Calculated properties

Task: estimate the PET-OMAD-S (machine-learned potential) result for the (100) facet of AlGa2P3 [Imm2] (3.9 Å thick).
Answer: surface energy 0.77 J/m²

Task: estimate the GGA-PBE result for ordered CuIn0.5Al0.5O2 [C2/m] (remark: without LO-TO splitting).
Answer: highest zone-center phonon frequency 682 cm⁻¹

Task: estimate the GGA-PBEsol result for a F_O center (site 2 of 4) in ordered Mg0.25Zn0.75O [P3m1] (1 out of 16).
Answer: lattice constant a 3.265 Å, lattice constant c 10.44 Å, mean distance from the doped site to its 4 nearest neighbours 2.152 Å and change in volume per atom 1.821 %

Task: estimate the GGA-PBEsol result for Sb substituting for Hf (site 2 of 4) in Hf6CN5 [P2/m] (16.7% Sb).
Answer: lattice constant a 5.646 Å, lattice constant b 3.217 Å, lattice constant c 7.962 Å, mean distance from the doped site to its 6 nearest neighbours 2.402 Å and change in volume per atom 5.020 %

Task: estimate the rev-vdW-DF2 result for the (010) facet of AlIn2P2As [Imm2] (12.4 Å thick).
Answer: calculated smallest direct gap 1.124 eV

Q: What does LDA give for the (11-20) facet of ordered Na0.5Li2.5P [P3m1] (10.8 Å thick)?
A: The electron affinity is 2.49 eV.

Task: estimate the SevenNet-0 (machine-learned potential) result for a neutral V_Sb center (next to 1 Al and 3 Ga) in ordered Ga0.4Al0.6Sb [Imm2] (pure-element reservoirs, 30-atom supercell).
Answer: formation energy 2.01 eV

Task: estimate the GGA-PBE result for ordered CoNiSi0.5Ge0.5 [Pm].
Answer: formation energy -0.34 eV per atom

Q: What does r²SCAN give for the (010) surface of MoGe2 [Pnma] (6.9 Å film)?
A: The work function is 4.59 eV.

Task: estimate the PET-OMAD-S (machine-learned potential) result for ordered W0.75Mo0.25Te1.75Se0.25 [Pm] (remark: doubtful: it includes the strain energy of another functional's geometry).
Answer: energy of mixing from W3MoTe8 and W3MoSe8 in the Pm structure 14.63 meV/atom

Task: estimate the r²SCAN result for ordered Mo0.5W0.5O3 [P4mm].
Answer: volume 14.0 Å³ per atom

Task: estimate the SevenNet-0 (machine-learned potential) result for a neutral V_La center in lanthanum yttrium oxide [P21/m] (pure-element reservoirs, 30-atom supercell).
Answer: formation energy 11.42 eV

Q: What does r²SCAN+D3(BJ) give for the (100) facet of alpha-cadmium(II) sulfate (13.0 Å thick)?
A: The surface energy is 0.62 J/m².

Q: What does r²SCAN give for Ru substituting for Ta in ferroelectric LiTaO3 [R3c] (1 in 8)?
A: The net spin moment of the cell is 3 μB and the largest spin moment on one atom is 1.996 μB.

Q: What does MACE-MPA-0 (machine-learned potential) give for the (11-20) facet of PbSbAsO6 [P312] (5.2 Å thick)?
A: The surface energy is 0.59 J/m².

Task: estimate the GGA-PBE result for a neutral Sr vacancy in SrIrO3 [Cmcm] (30-atom cell, from the pure elements).
Answer: formation energy 5.13 eV

Q: What does SevenNet-0 (machine-learned potential) give for a neutral V_Al center (3-fold site) in Al4Ni [R-3m] (supercell size: 35 atoms, chemical potential limit: Al-rich)?
A: The formation energy is 1.10 eV.

Task: estimate the LDA result for a 2D sheet of WTaS4 [Cm] (2-layer stack).
Answer: work function 6.12 eV

Q: What does GGA-PBE give for Hg4TeSe3 [P-43m]?
A: The volume is 32.3 Å³ per atom.

Q: What does rev-vdW-DF2 give for a sheet of α-SnSe [Pnma] (1 layer)?
A: The mean distance to the nearest neighbour is 2.726 Å, the height between the outermost atoms is 2.813 Å, the lattice constant a is 4.264 Å and the lattice constant b is 4.367 Å.

Task: estimate the WC result for a Ga_Al center in AlOs2Ta [Fm-3m] (1 out of 8).
Answer: density of states within about 0.4 eV of the Fermi level 0.072 states/eV per atom

Task: estimate the AM05 result for the (11-20) surface of MnNiTe2 [R-3m] (5.7 Å film).
Answer: density of states within about 0.2 eV of the Fermi level 0.538 states/eV per atom, spin polarisation near the Fermi level 14.33 % and largest spin moment on one atom 4.170 μB

Task: estimate the PBE+D3(BJ) result for a 2D sheet of ordered Hf0.5Zr0.5Se2 [C2/m] (2-layer stack).
Answer: ionization potential 5.46 eV

Task: estimate the GGA-PBEsol result for the (10-10) facet of ordered Ta0.5Nb0.5N [P-3m1] (5.0 Å thick).
Answer: density of states within about 0.2 eV of the Fermi level 0.598 states/eV per atom